Computed values

Formula  Space group  Functional  Remark  Excess enthalpy over a mechanical mixture of Cm KSn2Se4 and Cm KSn2S4 [meV/atom]
Sn4K2SeS7  P1  LC-ωPBE  doubtful: it includes the strain energy of another functional's geometry  -0.717